Calculated properties

DFT (r2SCAN) run on trigonal Bi7Cs3O9Te3 [P-3] finished: electronic part of the relative permittivity at the r²SCAN level = 5.26
DFT (r2SCAN) run on hexagonal Au3K2Te3 [P-62m] finished: volume = 35.6 Å³ per atom
r2SCAN+rVV10 run on cubic yttrium monosilicide (YSi) [Fm-3m], (211) surface (remark: perhaps lowered by a distortion) finished: surface energy σ = 0.73 J m⁻²
evGW0 run on cubic RuTeSe [P2_13] finished: calculated bandgap energy = 0.49 eV
r2SCAN+rVV10 run on rhombohedral PaOF3 [R-3c] finished: magnetic moment per atom = 0.00 Bohr magnetons per atom
hybrid DFT (HSE06) run on Ag2ScAlSi4O12 [C2] finished: magnetic moment per atom = 0.00 Bohr magnetons per atom
hybrid DFT (HSE06) run on tetragonal aluminum tantalate (AlTaO4) [P-42_1m] finished: calculated direct band gap = 4.42 eV, mass per unit volume = 7.32 g/cm3, energy above the lowest-energy combination of other phases = 46 meV per atom; vs measured: AlTaO4 (alumotantite, Pbcn): density 7.47 g/cm³
r2SCAN+rVV10 run on cubic KCs3Ge11Si12 [Pm-3n] finished: volume = 22.1 Å³ per atom
DFT (r2SCAN) run on (100) orthorhombic Nb4Ti2Ba4O13 surface [Fmm2] finished: surface energy σ = 0.47 J m⁻²
DFT (r2SCAN) run on Li4Zn3S5 [R3m] finished: mass per unit volume = 2.98 g/cm3, energy above the lowest-energy combination of other phases = 30 meV per atom, cohesive energy Ec = 3.34 eV per atom
r2SCAN+rVV10 run on (010) monoclinic CuLiSiS3 surface [Cc], against: water (remark: a learned potential puts a cut that couldn't be used 0.08 J/m² lower) finished: semilocal ionisation potential IP = E_vac − EV = 5.53 eV, electron affinity at the semilocal level = 3.41 eV
hybrid DFT (HSE06) run on monoclinic Ra4Sr3O12 [C2/c] finished: enthalpy of formation = -1.93 eV per atom